DFT results

La2Ag3Zn (Pmm2)
functional: r²SCAN
shear elastic modulus: 19.2 GPa
Young's modulus E: 51.9 GPa
Poisson's ratio: 0.35
D_calc: 7.62 g cm⁻³
bulk modulus of elasticity: 52.7 GPa
A^U: 0.56

Ag4CoF7 (P-1)
functional: r²SCAN+U
shear elastic modulus: 11.8 GPa
Young's modulus E: 32.7 GPa
Poisson's ratio: 0.39
D_calc: 6.24 g cm⁻³
bulk modulus of elasticity: 41.5 GPa
A^U: 3.8

VPt7Ge2 (I4/mmm)
functional: r²SCAN
shear elastic modulus: 70.7 GPa
Young's modulus E: 191 GPa
Poisson's ratio: 0.35
D_calc: 16.3 g cm⁻³
bulk modulus of elasticity: 211 GPa
A^U: 0.85

Sr5Ti2N6 (P-1)
functional: r²SCAN
shear elastic modulus: 41.6 GPa
Young's modulus E: 106 GPa
Poisson's ratio: 0.28
D_calc: 4.50 g cm⁻³
bulk modulus of elasticity: 78.7 GPa
A^U: 0.35

Zr2GaTe (Cmcm)
functional: r²SCAN+rVV10
shear elastic modulus: 51.0 GPa
Young's modulus E: 122 GPa
Poisson's ratio: 0.19
D_calc: 7.12 g cm⁻³
bulk modulus of elasticity: 54.2 GPa
A^U: 2.0

La2Zn4InAl3 (P-4m2)
functional: r²SCAN
shear elastic modulus: 46.6 GPa
Young's modulus E: 116 GPa
Poisson's ratio: 0.24
D_calc: 5.93 g cm⁻³
bulk modulus of elasticity: 74.8 GPa
A^U: 0.45

Sr2Pd2Al (Fdd2)
functional: r²SCAN
shear elastic modulus: 24.2 GPa
Young's modulus E: 63.2 GPa
Poisson's ratio: 0.31
D_calc: 5.59 g cm⁻³
bulk modulus of elasticity: 53.7 GPa
A^U: 0.16

Ba2Sr4Ca5 (C2/m)
functional: r²SCAN
shear elastic modulus: 7.0 GPa
Young's modulus E: 17.7 GPa
Poisson's ratio: 0.26
D_calc: 2.32 g cm⁻³
bulk modulus of elasticity: 12.2 GPa
A^U: 1.1

Sc4Pd3Ga (R-3m)
functional: r²SCAN
shear elastic modulus: 43.2 GPa
Young's modulus E: 115 GPa
Poisson's ratio: 0.33
D_calc: 6.51 g cm⁻³
bulk modulus of elasticity: 112 GPa
A^U: 0.11

Mg3Ni4Al (P4/mmm)
functional: r²SCAN
shear elastic modulus: 57.7 GPa
Young's modulus E: 147 GPa
Poisson's ratio: 0.28
D_calc: 5.26 g cm⁻³
bulk modulus of elasticity: 110 GPa
A^U: 1.8

YMg3Pt (P2_1/m)
functional: r²SCAN
shear elastic modulus: 22.8 GPa
Young's modulus E: 60.5 GPa
Poisson's ratio: 0.33
D_calc: 5.34 g cm⁻³
bulk modulus of elasticity: 58.0 GPa
A^U: 1.9

Hf2AgGa3 (Cm)
functional: r²SCAN
shear elastic modulus: 51.7 GPa
Young's modulus E: 136 GPa
Poisson's ratio: 0.32
D_calc: 10.7 g cm⁻³
bulk modulus of elasticity: 124 GPa
A^U: 2.2